C$_2$H$_7$ClN$_4$O$_5$ (P2$_1$/c), external pressure of 4 GPa by PET-OMat-S+D3(BJ) (machine-learned potential) -> lowest zone-centre optic mode frequency (negative when imaginary) 67.00 1/cm
C$_6$H$_6$In$_2$F$_2$O$_4$ (P-1) by ωB97X -> calculated bandgap energy 9.36 eV
Cu$_2$SiSe$_3$ (Cm), chemically ordered, Imm2 by r2SCAN meta-GGA -> ρ 5.236 g/cm³, average nearest-neighbor distance 2.327 Å [experiment: Cu2SiSe3 (β, monoclinic, Cc): density 5.15 g/cm³]
Ti$_2$CoPd$_3$Ge$_3$ (Amm2) by SevenNet-l3i5 (machine-learned potential) -> ΔH$_f$ -0.53 eV/atom
Na3ClBr2 (P-3m1) by SevenNet-l3i5 (machine-learned potential) -> lowest zone-centre optic mode frequency (negative when imaginary) 53.39 1/cm
MnCo$_4$Ni$_4$ (I4/mmm) by WC -> calculated bandgap energy 0.00 eV
Al$_7$P$_2$N$_3$Sb$_2$ (Cm) by DFT (PBEsol) -> DOS within ~0.4 eV of E$_F$ 0.140 states/eV per atom
LiSr$_2$CuO$_4$ (P4/mmm), with the lattice vectors of LiSr$_2$AgO$_4$ by SevenNet-l3i5 (machine-learned potential) -> bulk modulus B$_0$ 65 GPa
Nb$_2$Pt (P4/nmm) by optPBE-vdW -> atomic volume 17.5 Å^3/atom
Ge$_5$Si$_4$C$_3$ (Pm), strained +5.4% in shear between [001] and [010] by r2SCAN meta-GGA -> average nearest-neighbor distance 1.987 Å, distance from carbon to the closest atom in its first coordination shell 1.586 Å, distance from carbon to the furthest atom in its first coordination sphere 2.123 Å
C$_6$H$_9$InF$_3$NO (P2$_1$/c) by vdW-DF-C09 -> calculated bandgap energy 3.44 eV
ScSeCl (Pmmn) by PET-OMAD-S+D3(BJ) (machine-learned potential) (remark: without LO-TO splitting) -> highest optical phonon frequency at Γ 325 1/cm